Simulation summary

AgCa2Ge (010) (Amm2), 5.8 Å thick film by DFT (PBE) → density of electronic states g(E) within roughly 0.2 eV on either side of the Fermi level 0.691 states/eV per atom
NiSi, (001) slab, t ≈ 8 Å, outermost Ni atoms replaced with Pd by DFT (PBEsol) → density of electronic states g(E) within roughly 0.2 eV on either side of the Fermi level 0.412 states/eV per atom
WP2 (100) (C2/m), 11.2 Å thick film by optB88-vdW → density of electronic states g(E) within roughly 0.2 eV on either side of the Fermi level 0.470 states/eV per atom
NbMoAs2 (P21/m) by PW91 → density of electronic states g(E) within roughly 0.2 eV on either side of the Fermi level 0.586 states/eV per atom